[r2SCAN+rVV10] shorted metal-ferroelectric-metal structure of Pca2_1 Hf0.5Zr0.5O2(001) with Ni(111) as top and bottom electrodes, thickness 8 cation planes, ordered alloy, fcc Ni electrodes strained onto the film, abrupt single-domain, P with respect to cubic fluorite, at the electrode the polarization points toward (remark: not checked against measurements): areal density of contacts between oxygen in the film and nickel in the electrode = 8.8 per nm², minimum O(film)–Ni(electrode) interatomic distance d_min = 2.02 Å, average O(film)–Ni(electrode) contact distance = 2.06 Å, areal density of contacts between zirconium in the film and nickel in the electrode = 20.2 per nm², minimum Zr(film)–Ni(electrode) interatomic distance d_min = 2.52 Å, average Zr(film)–Ni(electrode) contact distance = 3.09 Å
[r2SCAN+rVV10] metal-ferroelectric-metal stack of (001)-oriented P4mm PbZr0.5Ti0.5O3 and Ni(001) electrodes at zero bias, 16 cation planes thick, ending in (Zr,Ti)O2 below and PbO above, ordered alloy, fcc Ni strained to fit the film, single domain, polarized away from the top interface, at the interface that the polarization points away from (remark: not checked against measurements; an interface reacted): areal density of contacts between oxygen in the film and nickel in the electrode = 15.7 per nm², minimum O(film)–Ni(electrode) interatomic distance d_min = 1.91 Å, average O(film)–Ni(electrode) contact distance = 2.00 Å, areal density of contacts between lead in the film and nickel in the electrode = 12.6 per nm², minimum Pb(film)–Ni(electrode) interatomic distance d_min = 2.75 Å, average Pb(film)–Ni(electrode) contact distance = 2.77 Å